Computed values

Q: What does r²SCAN give for interstitial Ne (Ne_{i}) in Fe3AlSi2 (P4/mmm)?
A: The binding energy of a single interstitial Ne atom is -8.03 eV, the volume change on inserting one Ne atom is 22.2 Å3 and the change in total magnetic moment of the cell on adding one Ne atom is 4.34 μ_B.